r²SCAN+rVV10 run on 1T-TiS2 monolayer, free-standing, with one top-side S point vacancy and one Zn atom, relaxed adsorption geometry, approach from above finished: net atomic charge of Zn from Bader analysis = 0.17 e, m_Hirshfeld(Zn) = 0.01 μB, total spin magnetic moment = 1.97 μB, shortest Zn-Ti distance = 2.87 Å
DFT (r2SCAN) run on zinc interstitial in amorphous HfO2, charge state q = +2, arithmetic mean over cells (remark: a learned potential made the glass) finished: Q_Bader(Zn) at the saddle point of the migration path = 1.28 e, M_tot (migration transition state) = 0.0 μB, minimum Zn–neighbour separation at the saddle point of the migration path = 1.84 Å, strain energy of the glass at the transition state of migration = 3.47 eV
DFT (r2SCAN) run on niobium disilicide [#180], zinc interstitial finished: q_Bader(Zn) = -0.97 e, local magnetic moment on Zn = 0 μB, relaxation volume = 18.4 Å^3, minimum Zn-Si distance = 2.19 Å, minimum Zn-Nb distance = 2.68 Å
DFT (r2SCAN) run on cubic indium(III) oxide, molybdenum incorporated on the indium sublattice adjacent to zinc incorporated on the indium sublattice, charge +2, on the In site with 6 O at 2.13 to 2.23 Å, atom: Zn with 4 O at 1.96 to 2.14 Å, part of the defect finished: Zn Bader charge q (ground state) = 1.33 e